DFT results

Compound  Space group  Case  Method  Remark  Result
Ti2SiTe6  C2/m  +2% biaxial strain in the (001) plane, other dimensions held  PBE+D3(BJ)  doubtful  E_strained − E_unstrained 7.078 meV per atom
Ag1 B4 Rh3  Pmm2, #25  +1% uniaxial strain along [001]  PET-OMAD-S (machine-learned potential)  doubtful: it relaxed to a cell whose proportions differ from the given one's by over 8%  E_strained − E_unstrained 0.721 meV per atom; stress along the uniaxial loading direction (positive for tension) 2.095 GPa
GeSb2Te4 (GST-124)  R-3m, #166  +1% biaxial strain in the (0001) plane  MACE-MPA-0 (machine-learned potential)  -  E_strained − E_unstrained 0.796 meV per atom; mean in-plane stress σ∥ (positive = tensile) 0.403 GPa
N2 Nb1 O1 Sc1  Cmmm, #65  -1% uniaxial strain along [010]  DFT-PBE  -  E_strained − E_unstrained 0.815 meV per atom; stress along the uniaxial loading direction (positive for tension) -1.483 GPa
N-phase sodium niobium oxide  -  +0.75% uniaxial strain along [0001]  vdW-DF2  -  E_strained − E_unstrained 0.321 meV per atom; stress along the uniaxial loading direction (positive for tension) 1.023 GPa
P1 V1 Zr1  Pnma, #62  -1.5% biaxial strain in the (100) plane  SevenNet-l3i5 (machine-learned potential)  -  E_strained − E_unstrained 5.771 meV per atom; mean in-plane stress σ∥ (positive = tensile) -4.033 GPa
La2 Lu1 O9 Y3  Cm, #8  -3% biaxial strain in the (100) plane, other dimensions held  DFT-PBE  -  E_strained − E_unstrained 31.18 meV per atom; mean in-plane stress σ∥ (positive = tensile) -11.71 GPa
Ta2O5 (tantalum(V) oxide)  Cmmm, #65  +0.75% uniaxial strain along [010]  SevenNet-0 (machine-learned potential)  -  E_strained − E_unstrained 0.623 meV per atom; stress along the uniaxial loading direction (positive for tension) 1.842 GPa
Ge1 N4 Si2  P21/m, #11  -3.6% biaxial strain in the (001) plane  DFT-PBEsol  doubtful  E_strained − E_unstrained 40.58 meV per atom
Pb2ZrTiO6  R3m  +1.6% biaxial strain in the (0001) plane  DFT-PBE  doubtful: it includes the strain energy of another functional's geometry  E_strained − E_unstrained -2.704 meV per atom
TaWCo6  P-6m2  +2.4% uniaxial strain along [11-20]  PET-MAD-S 1.6 (machine-learned potential)  -  E_strained − E_unstrained 6.808 meV per atom; stress along the uniaxial loading direction (positive for tension) 7.743 GPa
Hf2CN  P4/mmm  +2% biaxial strain in the (100) plane  DFT-PBE  doubtful  E_strained − E_unstrained 16.28 meV per atom
Fe1 I2 P2 Ta1  P-6m2, #187  +0.8% biaxial strain in the (0001) plane  PBE+D3(BJ)  doubtful  E_strained − E_unstrained 1.390 meV per atom
C6 Hf3 Nb1 Ti2  C2/m, #12  +1% biaxial strain in the (001) plane, other dimensions held  PET-MAD-S 1.6 (machine-learned potential)  -  E_strained − E_unstrained 4.052 meV per atom; mean in-plane stress σ∥ (positive = tensile) 5.554 GPa
Si2GeSn  P-4m2  +1.2% biaxial strain in the (001) plane  PET-OMat-S (machine-learned potential)  -  E_strained − E_unstrained 2.350 meV per atom; mean in-plane stress σ∥ (positive = tensile) 1.250 GPa
C6 Nb1 Ta5  Pmmm, #47  -1.5% biaxial strain in the (001) plane  CHGNet 0.3.0 (machine-learned potential)  -  E_strained − E_unstrained 4.274 meV per atom; mean in-plane stress σ∥ (positive = tensile) -4.066 GPa